First-principles data

DFT (LDA) gives LaTeSe2O (space group P4/nmm) (+2.25% biaxial strain in the (001) plane) a DOS near EF (about ±0.2 eV) of 0.191 states/eV per atom.